Computed values

| Compound | Space group | System | Method | Remark | Result |
|---|---|---|---|---|---|
| V_O near the interface of an amorphous Al2O3 layer on bixbyite In2O3(001) | - | z = 1.9 Å into a-Al2O3 (z = 0 at interface 2), bonding neighbors: 3 Al | hybrid DFT (HSE06) | one site in one model; one charge is only metastable; a lower structure may be missing; this method missed its lab check | ε(+2/+1) relative to the valence band maximum of bixbyite In2O3 5.08 eV; transition level below conduction band of bixbyite In2O3 (+2/+1) -2.48 eV; thermodynamic charge-state transition energy (+2/+1) measured from the valence band top of amorphous Al2O3 4.70 eV; separation between the amorphous Al2O3 conduction-band edge and the +2/+1 trap level, EC − Et 0.74 eV; ε(+2/0) relative to the valence band maximum of bixbyite In2O3 4.45 eV; transition level below conduction band of bixbyite In2O3 (+2/0) -1.85 eV |
| InAl7N8 | Cm | interstitial Ni, an ordered alloy | hybrid DFT (HSE06) | a lower state may be missing; this method missed its lab check | highest stable charge state 2 e; lowest charge state that is stable 0.00 e |
| pristine am-InGaZnO4 surface | - | Cl atom (bonded to Al, and to Zn of the surface) of intact adsorbed AlCl3, surface concentration Γ = 0.86 nm⁻² | r2SCAN on r2SCAN+rVV10 geometries | one small patch, and a learned potential made the glass | Cl Bader charge (ground state) -0.70 e; Bader charge of Cl with the core hole (hole charge included) 0.02 e; screening electrons gained by the adsorbate with the core hole (Bader count, which overstates charge transfer) 0.24 |
| a Ge dangling bond (backed by two Si and one Ge) near the interface of SiO2 on relaxed Si0.25Ge0.75(001) | - | 0.9 Å into the Si0.25Ge0.75 from interface 1 | hybrid DFT (HSE06) | one site in one model; one charge is only metastable; this method failed its lab check on Si and SiC | ET,vert(+1→0) − EV(Si0.25Ge0.75) -0.11 eV; E_rel (q: +1 → 0, after the vertical transition) 0.33 eV; mass-weighted distortion ΔQ (+1/0) 3.5 amu^½ Å |
| gaseous ReS | - | name: rhenium monosulfide | r2SCAN-D4//ωB97X-D3(BJ) | not checked against measurements; a ground state's spin is unsure | vertical ionization energy 8.11 eV; adiabatic IE 8.06 eV |
| CH2CCH2* on the Ni-terminated δ-Ni2Si(100) surface (axes b < a < c) | - | - | detailed balance with unit sticking on optB88-vdW//rev-vdW-DF2 | the same calculation in rev-vdW-DF2 missed its lab check on binding energies | log10 k_des(200 °C) in s⁻¹ 0.6; log10 k_des(300 °C) in s⁻¹ 3.5; log10 k_des(400 °C) in s⁻¹ 5.5 |
| SnS-structured SnS in the monolayer limit | - | under +4% uniaxial strain along the armchair direction, zigzag lattice constant fixed, relaxed from a polar initial structure | PBEsol with spin-orbit coupling | not checked against measurements | theoretical bandgap 1.20 eV |
| hydrogen interstitial defect in amorphous In-Ga-Zn oxide of metal composition In:Ga:Zn = 1:4:1 | - | site mean | DD-PBE0 | a learned potential made the glass; not checked against measurements; in r2SCAN it would probably ionise first at some sites | lowest Em for one H jump from metal to metal, charge -1 0.92 eV |
| Mo(NH)F adsorbed on Mo/N-terminated β-Mo2N(001) | - | - | rev-vdW-DF2 | this method missed its lab check | formation energy relative to Mo(s), HF(g), NH3(g) and H2(g) -1.44 eV |
| pair of neutral P and Rb atoms in vacuum | - | state: lowest found, energy reference: free atoms | scalar-relativistic ωB97M-V | not checked against measurements | interaction energy at a separation of 0.5 Å 1130.4 eV; interaction energy at a separation of 0.6 Å 636.2 eV; interaction energy at a separation of 0.7 Å 388.6 eV; interaction energy at a separation of 0.8 Å 254.9 eV; interaction energy at a separation of 0.9 Å 173.8 eV; interaction energy at a separation of 1 Å 117.8 eV |
| Cu2O | Pn-3m | vacancy of O next to interstitial H, charge -1, atom: O with 4 Cu at 1.82 to 1.89 Å, 2.5 Å from the defect | HSE06 ΔSCF on r2SCAN geometries | such values missed their lab check; less sure, as charge may have moved towards the hole | binding-energy shift of the O 1s photoemission peak from its position in the defect-free material -1.02 eV |
| β-silicon nitride | P63/m, No. 176 | yttrium atom occupying a silicon lattice site, charge -2, spin 1/2, about Cs symmetry, nucleus: Si with 4 N at 1.71 to 1.74 Å, 4.63 Å from the atom with the most spin | hybrid DFT (HSE06) | this charge is never the stable one; the isotropic part lacks core polarization | isotropic part of the ²⁹Si hyperfine tensor -98.9 MHz; anisotropic ²⁹Si hyperfine constant b (A∥ = a + 2b) -5.02 MHz |
| 5-layer stack of MoS2 in AbA BcB AbA BcB CaC stacking | - | registry given bottom first, anions in caps | DFT (LDA) | not checked against measurements | valence band edge referenced to the upper vacuum level -5.519 eV; conduction band edge Ec relative to the vacuum level on the upper side -4.714 eV |
| h-BN on monolayer WSe2 | - | mean line of the regular N atoms inside the h-BN in a stack | r2SCAN ΔSCF on HSE06+D3(BJ) geometries | one small model of the interface | core-level N 1s binding energy (from the valence band maximum of monolayer WSe2, calibrated to one measured line) 397.41 eV |
| the aqueous cleavage of the Si-N bond of SiF3-NHSiH3 (a cluster model of silicon nitride) by NH3 | - | 3 further explicit waters, etchant at 1 mol/L, associative path | LC-ωPBE-D3(BJ)/SMD//B3LYP-D4 | this method missed its lab check; ωB97M-V's Si-N barriers are far below those from measured etch rates | largest free energy barrier at 25 °C measured from the reactants or any preceding minimum 53.3 kJ mol⁻¹; log10 of the reaction rate per bond in 1/s from the Eyring equation at 25 °C with 1 M etchant 3.5 |
| gas-phase dissociation RhCp(CO)(PMe3)⁺ → RhCp(CO) + PMe3⁺ | - | - | ωB97M-V//ωB97X-D3(BJ) | not checked against measurements; a ground state's spin is unsure | dissociation energy D_0 3.97 eV |
| the reaction RuCp2* + O* → Ru(cyclo[CCHCHCHCH])(Cp)* + OH* on Ru(0001) precovered with 10.1 O per nm² | - | 1.59 nm² cell | harmonic transition-state theory on RPBE//rev-vdW-DF2 | includes a transfer of charge that depends on the cell, and is probably overstated; may be too fast, as any rise to the separated fragments isn't counted | log10 of the forward reaction rate per site in s⁻¹ at unit coverages and 200 °C -12.9; log10 of the forward reaction rate per site in s⁻¹ at unit coverages and 300 °C -8.6; log10 of the forward reaction rate per site in s⁻¹ at unit coverages and 400 °C -5.6 |
| electron-attachment-induced fragmentation of vapor-phase RuO3 into RuO2⁻ and neutral O | - | - | CCSD(T)//ωB97X-D3(BJ) | not checked against measurements; a large triples correction | thermodynamic threshold energy at 0 K 2.31 eV |
| methyl-terminated OSG (SiCOH) with Me/Si ≈ 0.33 (Si30C10O55H30 cell) | - | one Cl2 molecule, static geometry at the minimum-energy site of one simulation cell, centre 2.39 Å from the closest atom of the guest-free glass, closest contact Cl···H = 2.69 Å | r2SCAN+rVV10 | the glass is a bond-switching model | rigid-host harmonic ω_max of the guest 540 cm⁻¹; 2nd highest guest harmonic frequency in the frozen-host approximation 100 cm⁻¹; 3rd highest harmonic eigenfrequency of the guest with the glass immobilised 90 cm⁻¹; 4th highest harmonic frequency of the guest (host atoms fixed) 70 cm⁻¹; 5th highest harmonic frequency of the guest (host atoms fixed) 60 cm⁻¹; 6th highest harmonic frequency of the guest (host atoms fixed) 40 cm⁻¹ |
| gaseous Al(CH2SiMe3)3 (CH2SiMe3 has SMILES C[Si](C)(C)[CH2-]) | - | from the crystal with space group P-1, 2 formula units per primitive cell, hypothetical packing copied from the In analogue | rev-vdW-DF2 | - | magnitude of the molecular dipole 0.23 D; mean Al–C bond distance 1.962 Å |
| bare W(110) | - | Br atom (bonded to Hf, and to 2 W of the surface; one of 2 alike) of intact adsorbed HfBr4, coverage 0.88 per nm² | PBEsol ΔSCF on r2SCAN+rVV10 geometries | its lab check passed, but had no case like this; at best metastable, as a reacted form is lower | Br 3d5/2 core-level binding energy relative to EF (calibrated against one experimental peak) 69.80 eV |
| SiO2 on strain-relaxed Si0.75Ge0.25(001) | - | mean line of the regular Si atoms inside the Si0.75Ge0.25 in a stack | r2SCAN ΔSCF on HSE06 geometries | one small model of the interface; the alloy is an ordered stand-in | Si 2p BE referenced to the Si0.75Ge0.25 VBM (calibrated to a single experimental peak) 99.51 eV |
| diamond-cubic Ge | Fd-3m | Cu on Ge's site, charge -3 | hybrid DFT (HSE06) | from a small supercell, whose images affect the defect strongly | on-site IFC of Cu (isotropic) 9.3 eV/Å² |
| amorphous Al2O3 between Mo(110) electrodes | - | O atom (bonded to 2 Al at 1.75 to 1.81 Å and 2 Mo at 2.26 to 2.46 Å; 1.9 Å into the amorphous Al2O3 from the electrode's outer plane) in a stack | DFT (r2SCAN) | one small model of the interface; the stack has a lower, rebuilt form | O Bader charge (ground state) -1.65 e; electron accumulation on the atom upon its core ionization, counted over bands within approx. 1 eV of the Fermi level -0.02 |
| Sc(MeCp)2 adsorbed on Al/Sc-terminated Al3Sc(111) | - | - | optB88-vdW//rev-vdW-DF2 | the same calculation in rev-vdW-DF2 missed its lab check | formation energy w.r.t. Sc(s) + CH4(g) + H2(g) 8.80 eV |
| sublimation Y2(C4H14NSi2)6(s) → Y2(C4H14NSi2)6(g) (C4H14NSi2 has SMILES C[SiH](C)[N-][SiH](C)C) | - | molecular crystal in the P-1 structure, primitive cell of 2 formula units | rev-vdW-DF2 | this method missed its lab check on differences between like compounds; this functional's sublimation energies depend on the pseudopotentials | static-lattice sublimation energy 201.0 kJ mol⁻¹; enthalpy change on sublimation at 298 K 198.8 kJ mol⁻¹; negative of the intermolecular lattice energy 218.4 kJ mol⁻¹; ΔE_relax (isolated molecule, crystal geometry → optimized geometry) -17.4 kJ mol⁻¹ |
| pair of neutral Li and As atoms in vacuum | - | lowest electronic state found, positive when As carries the partial positive charge | scalar-relativistic r2SCAN | - | dipole moment at R = 0.1 Å -0.42 D; dipole moment at R = 0.125 Å -0.26 D; dipole moment at R = 0.15 Å -0.22 D; dipole moment at R = 0.2 Å -0.33 D; dipole moment at R = 0.25 Å -0.50 D; dipole moment at R = 0.3 Å -0.68 D |
| entrance-channel complex of the gas-phase Pt(CH2CHCH2)2 + HCOOH → Pt(CH2CHCH2)(HCOO) + CH3CHCH2 protolysis | - | singlet spin state | ωB97X-D3(BJ) | - | Pt–C distance (bond broken in the reaction) 2.12 Å; platinum-carbon bond order from Mayer analysis for the bond that the reaction breaks 1.77; H–O distance (bond broken in the reaction) 0.99 Å; hydrogen-oxygen bond order from Mayer analysis for the bond that the reaction breaks 0.86; d(Pt–O) for the bond formed by the reaction 3.35 Å; Mayer bond order (MBO) of the Pt–O bond created during the reaction 0.00 |
| Rh(111) surface under thermal ALD of Rh with Rh(CH2CHCH2)(CO)2, O2 and H2 supplied in turn | - | doses: 10 Pa for 2 s then 100 Pa for 10 s then 100 Pa for 10 s, with 5 s purges | a mean-field microkinetic model on rev-vdW-DF2 (worse than guessing on published processes) | this model missed its lab check; depends on steps whose barriers are unknown; the model has no sink for the precursor's carbon, so any that stays limits growth; no sign that the precursor is stable; the precursor may go on decomposing, so the real window may end far lower; the film may be impure | atomic layer deposition window, upper temperature (scanned 50–400 °C) 250 °C |
| a-HfO2 (6.7 OH/nm²) | - | Cl atom (bonded to Al; accepting an H bond from O) of intact adsorbed AlMe2Cl, surface concentration Γ = 0.84 nm⁻² | HSE06 ΔSCF on r2SCAN+rVV10 geometries | its lab check passed, but had no case like this; one small patch, and a learned potential made the glass | BE(Cl 2p3/2) relative to E_vac of the surface prior to adsorption (single-line experimental calibration) 203.13 eV |
| gaseous Zr(OiPr) | - | name: isopropoxozirconium | ωB97M-V//ωB97X-D3(BJ) | - | electronic energy difference E(quartet) − E(doublet) 0.41 eV |
| single Mo adatom on Cu(111) with Ru in a quarter of its top layer | - | - | r2SCAN+rVV10 | not checked against measurements; the adatom is metastable, as it's lower once it enters or rearranges the surface; it may sink or react before it hops; the slab's magnetism may be an artefact; the added element's arrangement is assumed | surface migration energy by the hopping mechanism, easiest direction 0.868 eV; Ea (exchange mechanism, adatom with surface atom) 1.182 eV |